Computed values

formula & space group & method & remark & result \\
\hline
NaBeAs & P-6m2 & DFT (PBEsol) & - & bulk modulus B$_0$ 46 GPa \\
Ti$_2$SnSSe$_5$ & P3m1 & r2SCAN+D3(BJ) & doubtful: the gap is so narrow that the bands may be crossed or inverted & calculated band gap E$_g$ 0.02 eV \\
WTaAl$_6$ intermetallic & C2/m & MS-B86bl & doubtful: it includes the strain energy of another functional's geometry & heat of formation -0.21 eV/atom \\
Ga$_2$BNP$_2$ & Cm & DFT-LDA & - & calculated band gap E$_g$ 0.22 eV \\
ordered Lu$_2$TiMg$_{0.5}$Zn$_{0.5}$N & I4/mmm & DFT (PBEsol) & without LO-TO splitting & ω$_{max}$(Γ) 538 cm-1 \\
α-lead(II) oxide & P4/nmm & DFT-LDA & - & lowest optical phonon frequency at Γ (imaginary shown as negative) 91.02 cm-1 \\
LaYTl$_2$TeS$_3$ & Pm & DFT (PBEsol) & - & heat of formation -1.37 eV/atom \\
ordered Al$_{0.5}$Ga$_{0.5}$NbO$_4$ & Cm & r2SCAN+D3(BJ) & doubtful & CBM effective mass 1.47 m₀ \\
zirconium molybdenum carbide Zr$_3$Mo$_3$C$_4$ & C2 & HSE06 hybrid DFT & - & D(E) averaged from about 0.2 eV below to about 0.2 eV above E$_F$ 0.378 states/eV per atom \\
lithium cobalt tin sulfide Li$_2$CoSnS$_4$ & I$\bar{4}$2m & r2SCAN meta-GGA & - & CBM effective mass 0.92 m₀ \\
InBN$_2$ & P$\bar{4}$m2 & r2SCAN meta-GGA & - & CBM effective mass 0.18 m₀ \\
NbRh$_2$Al intermetallic & P4/mmm & r2SCAN meta-GGA & - & heat of formation -0.84 eV/atom \\